Computed values

Within rVV10, an isolated sheet of orthorhombic MoSeTe (No. 62) (1-layer-thick film) is found to have a calculated energy band gap of 1.20 eV.
Within LAK, rhombohedral Bi2InGaO6 (No. 146) is found to have a calculated maximum bandgap in the neighbourhood of the Fermi energy of 2.307 eV and a calculated highest occupied to lowest unoccupied eigenvalue gap of 2.307 eV.
Within DFT-PBE, the (11-20) surface of InAlPSb (R3m) (8.4 Å film) is found to have an ionization potential of 4.89 eV.
The (110) surface plane of fcc elemental lithium (7.6 Å thick film) was studied in DFT (LDA), where its DOS within ~0.2 eV of EF equals 0.489 states/eV per atom.
Within PBE+D3(BJ), a neutral Sb vacancy (next to 3 Se and 3 Te) in monoclinic Bi2Sb2SeTe5 (No. 8) (30 atoms/cell) (remark: doubtful) is found to have a total spin moment ms of the cell of 0.203 Bohr magnetons and a largest single-site spin moment (m_max) of 0.014 Bohr magnetons.
monoclinic Ge5SSe2Te2 (No. 8) was studied in optB88-vdW, where its conduction-band effective mass equals 0.14 m_0.
Within DFT (LDA), the (010) surface of Cd5Se2Te3 (Cm) (9.1 Å film) is found to have a calculated Eg^dir of 1.276 eV.
Within MACE-MPA-0 (machine-learned potential), Al3GaP2As2 (Pm) is found to have a formation enthalpy of -0.51 eV atom⁻¹.
Within vdW-DF-C09, hexagonal LaSc7 (No. 187) is found to have a calculated energy band gap of 0.00 eV.
Hf substituting for Ti (site 2 of 2) in WTi3C4 (R-3m) (1 in 12) was studied in DFT-PBE, where its ΔE_sub equals 0.14 eV.
Within DFT-PBE, orthorhombic Co3Cu3Sn2 (No. 25) is found to have a net magnetization of 0.32 Bohr magnetons per atom.
Within DFT-PBEsol, a neutral Ti vacancy (site 1 of 4) in orthorhombic Ti2NbCN2 (No. 38) (24 atoms/cell) (remark: doubtful: it relaxed to a cell whose proportions differ from the given one's by over 8%) is found to have a DOS within ~0.4 eV of EF of 0.331 states/eV per atom.
Measurements on InGaZnO4 (R-3m) find a band gap of 3.5 eV (single crystal). rhombohedral InGaZnO4 (indium gallium zinc oxide) (No. 160) was studied in DFT-r2SCAN, where its calculated energy band gap equals 1.77 eV.
Within PBE+D3(BJ), rhombohedral BiSbTe3 (No. 160) is found to have an a-axis length of 4.330 Å and a lattice parameter c of 30.04 Å.
An isolated sheet of Sn2ZrPtS4Se4 was studied in r²SCAN+rVV10, where its ionization potential equals 6.29 eV.
Sn incorporated on the Zr sublattice (site 2 of 2) in rhombohedral ordered Hf0.25Zr0.75N (No. 166) (1 in every 12 substituted) was studied in SCAN (remark: doubtful: it includes the strain energy of another functional's geometry), where its ΔE_sub equals 6.97 eV.
Within DFT-PBE, cubic ordered Al0.75Ga0.25As (No. 221) is found to have a volume of 18.9 Å³/atom.
orthorhombic nickel monogermanide was studied in DFT-PBE (remark: doubtful: it includes the strain energy of another functional's geometry), where its formation enthalpy equals -0.30 eV atom⁻¹.
rhombohedral YGaO3 (No. 161) was studied in DFT-r2SCAN, where its volume equals 11.2 Å³/atom.
P incorporated on the Se sublattice (site 1 of 3) in tetragonal ordered Cd0.8Zn0.2Se (No. 119) (10% P-doped) was studied in DFT-PBEsol (remark: doubtful), where its total spin moment ms of the cell equals 0.351 Bohr magnetons and its largest single-site spin moment (m_max) equals 0.078 Bohr magnetons.
monoclinic Ga5N2PAs2 (No. 8) was studied in DFT-PBE, where its a-axis length equals 19.14 Å, its lattice constant b equals 3.692 Å, its lattice parameter c equals 5.201 Å, its density ρ equals 5.233 g/cm³, its average nearest-neighbor distance equals 2.138 Å and its lattice parameter β (conventional cell) equals 105.7 degrees.
Within DFT-PBEsol, the (0001) surface plane of beta-trisilicon tetranitride (7.3 Å thick film) is found to have an ionization potential of 5.82 eV.
Within DFT-HSE06, monoclinic Bi4Se4I3Br (No. 6) (remark: doubtful: it includes the strain energy of another functional's geometry) is found to have a formation energy referenced to the Pnma phases of BiSeI and BiSeBr of 1.456 meV per atom.
The (100) surface plane of tetragonal Ta2Ga3 (No. 83) (9.5 Å thick film) was studied in DFT-PBEsol, where its average nearest-neighbor distance equals 2.679 Å, its extent of the slab's atomic coordinates along the surface normal equals 8.568 Å and its minimum interatomic distance equals 2.611 Å.